Calculations on the point defect Y_Ge in α-quartz germania (space group No. 152) (charge 0, spin 1/2, about C1 symmetry, nucleus: O with 1 Ge at 1.70 Å and 1 Y at 2.08 Å, 2.87 Å from the atom with the most spin) with PBEsol on HSE06 geometries (remark: a lower, rearranged state exists) yield a ¹⁷O A_iso of -9.72 MHz, a ¹⁷O dipolar hyperfine coupling T (A∥ = a_iso + 2T) of -23.0 MHz, a ¹⁷O nuclear quadrupole coupling e²Qq/h of -4.82 MHz and a Voronoi spin population of the atom of 0.152 electrons.

Calculations on gaseous FeO (name: iron monoxide) with binary-encounter-Bethe (BEB) theory on Hartree-Fock orbitals with an ωB97M-V threshold (remark: not checked against measurements; its ionization threshold is unsure) yield a Maxwellian electron-impact ionization rate coefficient at Te = 2 eV of 2.7e-16 m³/s.

Calculations on a bilayer of SnSSe (Se-Sn-S from the bottom) on GaSe midway between AbbA BaC and AbbA CbA stacking (stacking sequence read from the bottom up, capital letters denote anions, lattice-matched by strain) with rev-vdW-DF2 (remark: not checked against measurements; sensitive to the choice of valence shells) yield a sliding energy relative to the AbbA BaC registry of 13.78 meV per unit cell and an interlayer gap Δz between the interfacial atomic planes of 3.261 Å.

Calculations on a C atom (in C5H8O2; bonded to O and 2 C, and to C of the surface) of reacted acetylacetone (enol) (turned into C6H11O2 (with CH3 from the slab, on Si)) on a-SiO2 carrying 2.1 trimethylsilyloxy groups and 2.1 OH per square nanometre (areal coverage of 0.69 per square nanometer) with r2SCAN ΔSCF on r2SCAN+rVV10 geometries (remark: its lab check passed, but had no case like this; one small patch, and a learned potential made the glass; the surface is metastable, as it has a lower form; other products may be lower) yield a BE(C 1s) relative to E_vac of the surface prior to adsorption (single-line experimental calibration) of 291.48 eV.

Calculations on the V_Ti–N complex in hexagonal Ti2AlC (space group No. 194) (N adjacent to 2 Al and 2 Ti, one Al_Ti antisite formed by Al vacating its own site, E_f(vacancy) included, reference states: N2 gas for N, the pure element for removed Ti) with PBEsol on rescaled r2SCAN geometries (remark: not checked against measurements) yield a heat of solution without zero-point correction of 2.94 eV and a ZPE-corrected solution energy (ZPE from r2SCAN) of 2.95 eV.

With HSE06, we obtain for the point defect Cr_Hf in HZO (space group No. 7) (net spin moment: 3 μB for charge -1, 4 μB for charge -2) (remark: such barriers missed their lab check, and real ones can be far lower) a classical barrier to electron trapping by the defect in charge state -1, from configuration-coordinate curves of 0.00 eV and a Marcus electron-capture barrier, q = -1 of 0.00 eV.

Calculations on the band of the less bonded S-H stretch of hydrogen-bonded SH2 bonded to Zn (one mode per cell) at the reacting site before the step S-H* + SiMe3(NMe2) → S-SiMe3* + HNMe2 on zinc-blende ZnS(110) with 1 ML of H2S (one per surface Zn), one-third dissociated into SH and H (1.2 nm² supercell) with r2SCAN+rVV10 yield a vibrational frequency in the harmonic approximation of 2447 cm⁻¹ and a harmonic frequency with H replaced by D of 1757 cm⁻¹.

With HSE06 on r2SCAN+rVV10 geometries, we obtain for the polar Pca2₁ phase of Hf0.75Zr0.25O2 with 6.25 cat.% Si (stress-free, single Hf23Zr7Si2O64 special quasirandom structure, collective polarization reversal through the Pbcm intermediate with oxygen crossing the cation planes) (remark: not checked against measurements) a ferroelectric switching barrier of 210.4 meV per formula unit.

With r2SCAN with HSE06 band edges, we obtain for vanadium incorporated on the aluminum sublattice in monoclinic YAl3N4 (space group No. 8) (ordered alloy, Wyckoff position 2a, coordinated by 4 N at an average distance of 1.95 Å) (remark: this method missed its lab check on levels) a 0–0 transition energy for electron capture starting from charge state +2 of 2.08 eV, a reorganisation energy λ for electron capture by a centre of charge +2 of 0.66 eV, an average phonon energy for electron capture in charge state +2 of 88 meV, a lower bound to the Huang-Rhys S factor for electron capture at a centre in charge state +2 of 7.5, a classical CC-diagram barrier to nonradiative electron trapping by a defect of charge +2 of 0.77 eV and an emission FWHM at 300 K for electron capture in charge state +2 of 0.58 eV.

With r2SCAN, we obtain for Br segregant at the N-terminated Cu(111)/TiN(111) coincidence interface (substitutional on Cu (0.8 Å from the interface plane, one solute per 0.66 nm²), 4:3 commensurate cells, misorientation 30°, TiN strains -2.4% and -2.4%) (remark: not checked against measurements; an idealized interface, with no sites tried inside the TiN) an E_seg vs. substitutional solute in bulk Cu (E_seg < 0: segregation favored) of -0.11 eV.

Calculations on Ag on In's site in bixbyite In2O3 (space group Ia-3) (in its lowest form at each charge) with r2SCAN (remark: its two charges lie on unlike sites or axes; not checked against measurements) yield a (0/+) level relative to the valence band maximum of 0.47 eV, a pressure derivative of the (+1/0) level position above the valence-band maximum of 16 meV/GPa and a rate of change with pressure of EC − ET for the (+1/0) level of 17 meV/GPa.

With LAK on r2SCAN geometries, we obtain for a Ga atom (bonded to 4 O at 1.84 to 1.90 Å) in amorphous In-Ga oxide (In:Ga = 2:1) (defect-free, quenched sample 5) (remark: such values missed their lab check; a learned potential made the glass) a ⁷¹Ga C_Q of 16.0 MHz.

With r2SCAN with semicore states, we obtain for a Ga atom (bonded to 5 O at 1.83 to 2.19 Å) in amorphous Ga-Zn oxide (Ga:Zn = 2:1) (defect-free, quenched sample 4) (remark: such values missed their lab check; a learned potential made the glass) a ⁷¹Ga C_Q of -26.9 MHz.

With r2SCAN+rVV10, we obtain for one triplet O2 molecule in amorphous ZrO2 (at one cell's lowest site, centred 2.18 Å from the nearest atom of the undisturbed glass, closest contact O to O 2.39 Å, at rest) (remark: a learned potential made the glass; the search can miss sites where the gas takes an electron or reacts) a largest harmonic wavenumber of the guest species with the host immobilized of 1450 cm⁻¹, a guest harm. vib. freq. (2nd highest, glass fixed) of 270 cm⁻¹, a 3rd highest harmonic frequency from the guest-only partial Hessian of 270 cm⁻¹, a guest harm. vib. freq. (4th highest, glass fixed) of 190 cm⁻¹, a guest harm. vib. freq. (5th highest, glass fixed) of 150 cm⁻¹ and a guest harm. vib. freq. (6th highest, glass fixed) of 110 cm⁻¹.

Calculations on the La_Hf-La_Hf associate in tetragonal hafnium orthosilicate (space group No. 141) (charge 0, spin 1, about C1 symmetry, nucleus: Hf with 8 O at 2.03 to 2.30 Å, 2.09 Å from the atom with the most spin) with DD-PBE0 on HSE06 geometries (remark: the defect's images may have set the spin's place; the isotropic part lacks core polarization) yield an isotropic hyperfine coupling constant of ¹⁷⁷Hf of -9.12 MHz and a ¹⁷⁷Hf anisotropic hyperfine parameter b (A∥ = a + 2b) of -0.30 MHz.

Calculations on the band of the Si-Si stretch of SiH3 bonded to Si (mixed with the motion of the slab's own bonds; one mode per cell) at the reacting site after the step Si2H6(g) → SiH3* + SiH3* (at the two atoms of one dimer (bare Si and bare C)) on H/Si(001)-(2×1) (fully covered apart from the reacting sites) (2.4 nm² supercell) with rev-vdW-DF2 (remark: not checked against measurements; the product may have lower forms; less sure, as it couples to atoms that were held) yield an IR band intensity per simulation cell (electric field along the surface normal) of 0.4 km/mol.